monoclinic Al5InN6 in #8, -1.5% [100] uniaxial strain / PET-OMAD-S (machine-learned potential) / energy relative to the unstrained structure: 2.083 meV atom⁻¹ / longitudinal stress in uniaxial tension (+) or compression (−): -3.956 GPa
rhombohedral BiAsSe2Te in #160 / PBEsol+D3 / calculated direct gap Eg,dir: 0.286 eV